Computed values

InZr4SbN2 (P-6m2) was studied in r²SCAN, where its magnitude of the Sb quadrupole coupling constant equals 150 MHz, its Sb NQR frequency ν_NQR (highest line) equals 44.9 MHz, its EFG tensor eigenvalue V_zz for N equals -0.29 ×10²¹ V/m², its EFG asymmetry parameter η at the N site equals 0.00, its magnitude of the N quadrupole coupling constant equals 0.143 MHz and its N NQR frequency ν_NQR (highest line) equals 0.107 MHz.
Within r²SCAN, In2Au8Mg (C2/m) is found to have a magnitude of the In quadrupole coupling constant of 111 MHz and an In NQR frequency ν_NQR (highest line) of 17.1 MHz.
C13H17ClN2O (P-1) was studied in r2SCAN+rVV10, where its magnitude of the Cl quadrupole coupling constant equals 7.13 MHz and its Cl NQR frequency ν_NQR (highest line) equals 3.64 MHz.
Ga2RhMgBa (P4/mmm) was studied in r²SCAN, where its magnitude of the Ga quadrupole coupling constant equals 74.8 MHz and its Ga NQR frequency ν_NQR (highest line) equals 38.3 MHz.